{"formula": "amorphous In-Ga-Zn oxide (In:Ga:Zn = 2:1:3)", "case": "O atom (bonded to 2 In and 1 Ga at 1.87 to 2.15 Å), defect-free, quenched sample 5", "xc": "r2SCAN with semicore states", "remark": "such values missed their lab check; a learned potential made the glass", "electric quadrupole coupling constant C_Q of the O-17 nucleus [MHz]": 4.44}
{"formula": "a-In–Ga–Zn–O with cation ratio In:Ga:Zn = 2:3:1", "case": "O atom (bonded to 1 In and 2 Ga; 3.36 Å from the defect) at interstitial H (charge +1; as a hydroxyl; nearest metals Zn at 2.3 Å, Ga at 2.6 Å, In at 2.6 Å, In at 2.7 Å and Ga at 2.9 Å)", "xc": "DFT-r2SCAN", "remark": "such values missed their lab check; a learned potential made the glass", "electric quadrupole coupling constant C_Q of the O-17 nucleus [MHz]": 4.84, "quadrupolar asymmetry": 0.65}
{"formula": "a-InGaO (In:Ga = 1:5)", "case": "O atom (bonded to 3 Ga; 3.16 Å from the defect) at interstitial H (charge -1; as a hydroxyl; nearest metals Ga at 2.6 Å, In at 2.7 Å, Ga at 2.8 Å, Ga at 2.9 Å and Ga at 3.2 Å)", "xc": "LAK on r2SCAN geometries", "remark": "such values missed their lab check; a learned potential made the glass; metals trap two of the electrons, and in HSE06 such forms are almost never as stable as charge +1; includes a lasting rearrangement of the glass", "electric quadrupole coupling constant C_Q of the O-17 nucleus [MHz]": 5.18}
{"formula": "a-GaZnO (Ga:Zn = 5:1)", "case": "O atom (bonded to 3 Ga; 2.52 Å from the defect) at an O vacancy holding one H (charge -1; as H on metal; the missing O was bonded to 3 Ga; nearest metals Ga at 1.9 Å, Ga at 2.0 Å, Ga at 2.5 Å, Ga at 2.9 Å and Zn at 3.0 Å)", "xc": "HSE06 on r2SCAN geometries", "remark": "such values missed their lab check; a learned potential made the glass; metals trap two of the electrons; includes a lasting rearrangement of the glass", "electric quadrupole coupling constant C_Q of the O-17 nucleus [MHz]": 5.90}
{"formula": "a-InGaZnO4 (cooling rate 3 K/ps)", "case": "O atom (bonded to 1 In, 1 Ga and 1 Zn; 3.33 Å from the defect) at an O vacancy with one H 3.6 Å away (charge -1; as H on metal; the missing O was bonded to 2 In and 1 Zn; the metals nearest to the vacant site are Zn at 1.4 Å, Ga at 1.5 Å, In at 2.4 Å, Zn at 2.9 Å and Zn at 3.5 Å)", "xc": "DFT-r2SCAN", "remark": "such values missed their lab check; a learned potential made the glass; metals trap two of the electrons, and in HSE06 such forms are almost never as stable as charge +1", "electric quadrupole coupling constant C_Q of the O-17 nucleus [MHz]": 5.19, "quadrupolar asymmetry": 0.51}
{"formula": "a-In–Ga–Zn–O with cation ratio In:Ga:Zn = 3:2:1", "case": "O atom (of a hydroxyl; neighbours Ga at 1.89 Å (which has 4 O), In at 2.22 Å (6 O); H at 0.970 Å; 0.97 Å from the defect) at an O vacancy holding two H (charge +2; as one H on metal and a hydroxyl; the missing O was bonded to 1 In, 1 Ga and 1 Zn; nearest metals Zn at 1.9 Å, Ga at 1.9 Å, In at 2.3 Å, Ga at 3.3 Å and In at 3.7 Å)", "xc": "DFT-r2SCAN", "remark": "such values missed their lab check; a learned potential made the glass; the sign means little, as η is near 1", "electric quadrupole coupling constant C_Q of the O-17 nucleus [MHz]": 6.68, "quadrupolar asymmetry": 0.82}
{"formula": "a-InZnO (In:Zn = 2:1)", "case": "O atom (bonded to 2 In and 1 Zn; 3.16 Å from the defect) at an O vacancy holding one H (charge +1; as H on metal; the missing O was bonded to 2 In and 2 Zn; nearest metals Zn at 1.8 Å, Zn at 2.0 Å, In at 2.1 Å, In at 3.0 Å and In at 3.7 Å)", "xc": "HSE06 on r2SCAN geometries", "remark": "such values missed their lab check; a learned potential made the glass; includes a lasting rearrangement of the glass", "electric quadrupole coupling constant C_Q of the O-17 nucleus [MHz]": 4.75}
{"formula": "a-GaZnO (Ga:Zn = 2:1)", "case": "O atom (bonded to 2 Ga and 1 Zn; 2.82 Å from the defect) at an O vacancy holding one H (charge +1; as H on metal; the missing O was bonded to 2 Ga and 2 Zn; nearest metals Zn at 1.9 Å, Ga at 1.9 Å, Zn at 2.4 Å, Ga at 2.4 Å and Zn at 3.4 Å)", "xc": "HSE06 on r2SCAN geometries", "remark": "such values missed their lab check; a learned potential made the glass", "electric quadrupole coupling constant C_Q of the O-17 nucleus [MHz]": 5.40}